V5Ru2Os (I4/mmm) was studied in the Boltzmann equation for a metal (on r²SCAN's electron-phonon coupling, with PBEsol's spin-orbit correction), where its electron mean free path λ at 300 K (r2SCAN, with any SOC correction) equals 4.5 nm, its ρ_ph(300 K) from r2SCAN with any SOC correction equals 38.12 micro-ohm cm, its line resistivity at 8 nm linewidth and 300 K (square cross-section, r2SCAN with any spin-orbit coupling correction) equals 47.5 micro-ohm cm, its electron momentum relaxation time at 300 K (Drude model) equals 10.2 fs, its r2SCAN electrical resistivity anisotropy ratio (max/min, including any SOC correction) equals 1.62 and its ρ_ph(300 K) along the best-conducting direction (r2SCAN, SOC-corrected where applicable) equals 33.25 micro-ohm cm.
CuTl2P (R3m, no. 160) was studied in the Boltzmann equation for a metal (on r²SCAN's electron-phonon coupling, with PBEsol's spin-orbit correction), where its electron mean free path λ at 300 K (r2SCAN, with any SOC correction) equals 5.5 nm, its intrinsic (phonon-limited) resistivity ρ at 300 K equals 71.81 micro-ohm cm, its line resistivity at 8 nm linewidth and 300 K (square cross-section, r2SCAN with any spin-orbit coupling correction) equals 68.8 micro-ohm cm, its r2SCAN Drude scattering time τ of electrons at 300 K, including any SOC correction equals 7.2 fs, its r2SCAN electrical resistivity anisotropy ratio (max/min, including any SOC correction) equals 27.87 and its ρ_ph(300 K) along the best-conducting direction (r2SCAN, SOC-corrected where applicable) equals 48.73 micro-ohm cm.
Nb5Al2C3 (R-3m, no. 166) was studied in phonons alone in r²SCAN, at 300 K, where its electron mean free path λ at 300 K (r2SCAN, with any SOC correction) equals 8.7 nm and its intrinsic (phonon-limited) resistivity ρ at 300 K equals 29.34 micro-ohm cm.
Within phonons alone in r²SCAN, at 300 K, Zr6AlO (R-3, no. 148) is found to have an electron mean free path λ at 300 K (r2SCAN, with any SOC correction) of 1.9 nm and a ρ_ph(300 K) from r2SCAN with any SOC correction of 105.53 micro-ohm cm.
TmMg16Al12 (I-43m, no. 217) was studied in phonons alone in r²SCAN, at 300 K, where its electron mean free path λ at 300 K (r2SCAN, with any SOC correction) equals 9.9 nm and its intrinsic (phonon-limited) resistivity ρ at 300 K equals 23.83 micro-ohm cm.
Y3Zr2N4 (C2/m) was studied in phonons alone in r²SCAN, at 300 K, where its electron mean free path λ at 300 K (r2SCAN, with any SOC correction) equals 5.8 nm and its intrinsic (phonon-limited) resistivity ρ at 300 K equals 57.79 micro-ohm cm.
In experiments on Au0.5Pt0.5 (alloy), the resistivity is 43.5 μΩ cm (quenched single-phase solid solution, approximate maximum near 50% Au). Within the Boltzmann equation for a metal (on r²SCAN's electron-phonon coupling, with PBEsol's spin-orbit correction), PtAu (R-3m, no. 166) is found to have an electron mean free path λ at 300 K (r2SCAN, with any SOC correction) of 20.0 nm, an intrinsic (phonon-limited) resistivity ρ at 300 K of 5.85 micro-ohm cm, a line resistivity at 8 nm linewidth and 300 K (square cross-section, r2SCAN with any spin-orbit coupling correction) of 13.0 micro-ohm cm, a r2SCAN Drude scattering time τ of electrons at 300 K, including any SOC correction of 22.2 fs, a r2SCAN electrical resistivity anisotropy ratio (max/min, including any SOC correction) of 1.10 and a ρ_ph(300 K) along the best-conducting direction (r2SCAN, SOC-corrected where applicable) of 5.48 micro-ohm cm.
Within phonons alone in r²SCAN, at 300 K, Li6Mg (R-3, no. 148) is found to have an electron mean free path λ at 300 K (r2SCAN, with any SOC correction) of 8.7 nm and a ρ_ph(300 K) from r2SCAN with any SOC correction of 15.06 micro-ohm cm.
Nb4SiC3 (P6_3/mmc, no. 194) was studied in phonons alone in r²SCAN, at 300 K, where its electron mean free path λ at 300 K (r2SCAN, with any SOC correction) equals 2.8 nm and its ρ_ph(300 K) from r2SCAN with any SOC correction equals 50.48 micro-ohm cm.
Y2Co3Al9 (Cmcm, no. 63) was studied in phonons alone in r²SCAN, at 300 K, where its electron mean free path λ at 300 K (r2SCAN, with any SOC correction) equals 7.7 nm and its intrinsic (phonon-limited) resistivity ρ at 300 K equals 35.38 micro-ohm cm.
Ga (C2/c) was studied in phonons alone in r²SCAN, at 300 K (remark: relaxed again into space group Cmcm), where its electron mean free path λ at 300 K (r2SCAN, with any SOC correction) equals 8.0 nm and its ρ_ph(300 K) from r2SCAN with any SOC correction equals 9.76 micro-ohm cm.
Nb5B6 (Cmmm, no. 65) was studied in phonons alone in r²SCAN, at 300 K, where its electron mean free path λ at 300 K (r2SCAN, with any SOC correction) equals 10.9 nm and its intrinsic (phonon-limited) resistivity ρ at 300 K equals 12.39 micro-ohm cm.
Within phonons alone in r²SCAN, at 300 K, Sr3ZnIn (Cmcm, no. 63) is found to have an electron mean free path λ at 300 K (r2SCAN, with any SOC correction) of 5.0 nm and an intrinsic (phonon-limited) resistivity ρ at 300 K of 70.62 micro-ohm cm.
Na5Sn2 (R-3m, no. 166) was studied in the Boltzmann equation for a metal (on r²SCAN's electron-phonon coupling, with PBEsol's spin-orbit correction), where its electron mean free path λ at 300 K (r2SCAN, with any SOC correction) equals 10.9 nm, its ρ_ph(300 K) from r2SCAN with any SOC correction equals 34.84 micro-ohm cm, its line resistivity at 8 nm linewidth and 300 K (square cross-section, r2SCAN with any spin-orbit coupling correction) equals 63.2 micro-ohm cm, its electron momentum relaxation time at 300 K (Drude model) equals 17.9 fs, its r2SCAN electrical resistivity anisotropy ratio (max/min, including any SOC correction) equals 1.76 and its ρ_ph(300 K) along the best-conducting direction (r2SCAN, SOC-corrected where applicable) equals 29.82 micro-ohm cm.
HfZr2C (R-3m) was studied in the Boltzmann equation for a metal (on r²SCAN's electron-phonon coupling, with PBEsol's spin-orbit correction), where its electron mean free path λ at 300 K (r2SCAN, with any SOC correction) equals 4.5 nm, its intrinsic (phonon-limited) resistivity ρ at 300 K equals 49.56 micro-ohm cm, its line resistivity at 8 nm linewidth and 300 K (square cross-section, r2SCAN with any spin-orbit coupling correction) equals 58.9 micro-ohm cm, its r2SCAN Drude scattering time τ of electrons at 300 K, including any SOC correction equals 9.3 fs, its r2SCAN electrical resistivity anisotropy ratio (max/min, including any SOC correction) equals 1.45 and its ρ_ph(300 K) along the best-conducting direction (r2SCAN, SOC-corrected where applicable) equals 39.32 micro-ohm cm.
RaTa7O9 (P4/mmm, no. 123) was studied in the Boltzmann equation for a metal (on r²SCAN's electron-phonon coupling, with PBEsol's spin-orbit correction), where its electron mean free path λ at 300 K (r2SCAN, with any SOC correction) equals 8.8 nm, its intrinsic (phonon-limited) resistivity ρ at 300 K equals 39.71 micro-ohm cm, its line resistivity at 8 nm linewidth and 300 K (square cross-section, r2SCAN with any spin-orbit coupling correction) equals 52.1 micro-ohm cm, its r2SCAN Drude scattering time τ of electrons at 300 K, including any SOC correction equals 15.9 fs, its r2SCAN electrical resistivity anisotropy ratio (max/min, including any SOC correction) equals 11.92 and its ρ_ph(300 K) along the best-conducting direction (r2SCAN, SOC-corrected where applicable) equals 27.58 micro-ohm cm.
La4GeSe3 (I4/mmm, no. 139) was studied in phonons alone in r²SCAN, at 300 K, where its electron mean free path λ at 300 K (r2SCAN, with any SOC correction) equals 8.8 nm and its ρ_ph(300 K) from r2SCAN with any SOC correction equals 25.39 micro-ohm cm.
Sc2AlSi2 (P4/mbm, no. 127) was studied in phonons alone in r²SCAN, at 300 K, where its electron mean free path λ at 300 K (r2SCAN, with any SOC correction) equals 9.0 nm and its intrinsic (phonon-limited) resistivity ρ at 300 K equals 26.76 micro-ohm cm.
SrRh2Ge2 (I4/mmm, no. 139) was studied in phonons alone in r²SCAN, at 300 K, where its electron mean free path λ at 300 K (r2SCAN, with any SOC correction) equals 14.8 nm and its intrinsic (phonon-limited) resistivity ρ at 300 K equals 15.21 micro-ohm cm.
Within phonons alone in r²SCAN, at 300 K, Sc3TiN4 (Cmmm) is found to have an electron mean free path λ at 300 K (r2SCAN, with any SOC correction) of 12.0 nm and an intrinsic (phonon-limited) resistivity ρ at 300 K of 14.69 micro-ohm cm.
Within the Boltzmann equation for a metal (on r²SCAN's electron-phonon coupling, with PBEsol's spin-orbit correction), ZrSi2-type HfGe2 is found to have an electron mean free path λ at 300 K (r2SCAN, with any SOC correction) of 9.1 nm, a ρ_ph(300 K) from r2SCAN with any SOC correction of 29.25 micro-ohm cm, a line resistivity at 8 nm linewidth and 300 K (square cross-section, r2SCAN with any spin-orbit coupling correction) of 43.0 micro-ohm cm, an electron momentum relaxation time at 300 K (Drude model) of 13.0 fs, a r2SCAN electrical resistivity anisotropy ratio (max/min, including any SOC correction) of 3.19 and a ρ_ph(300 K) along the best-conducting direction (r2SCAN, SOC-corrected where applicable) of 22.24 micro-ohm cm.
Within phonons alone in r²SCAN, at 300 K, Ru5Si3 (Pbam, no. 55) is found to have an electron mean free path λ at 300 K (r2SCAN, with any SOC correction) of 2.3 nm and a ρ_ph(300 K) from r2SCAN with any SOC correction of 77.26 micro-ohm cm.
Within the Boltzmann equation for a metal (on r²SCAN's electron-phonon coupling, with PBEsol's spin-orbit correction), Ta3S2 (I4/mmm, no. 139) (remark: relaxed again to a c axis 9% longer than its try's) is found to have an electron mean free path λ at 300 K (r2SCAN, with any SOC correction) of 5.4 nm and an intrinsic (phonon-limited) resistivity ρ at 300 K of 37.01 micro-ohm cm.
Within the Boltzmann equation for a metal (on r²SCAN's electron-phonon coupling, with PBEsol's spin-orbit correction), NiAs-type CuSn is found to have an electron mean free path λ at 300 K (r2SCAN, with any SOC correction) of 15.7 nm, an intrinsic (phonon-limited) resistivity ρ at 300 K of 6.12 micro-ohm cm, a line resistivity at 8 nm linewidth and 300 K (square cross-section, r2SCAN with any spin-orbit coupling correction) of 16.8 micro-ohm cm, a r2SCAN Drude scattering time τ of electrons at 300 K, including any SOC correction of 11.9 fs, a r2SCAN electrical resistivity anisotropy ratio (max/min, including any SOC correction) of 1.32 and a ρ_ph(300 K) along the best-conducting direction (r2SCAN, SOC-corrected where applicable) of 5.63 micro-ohm cm.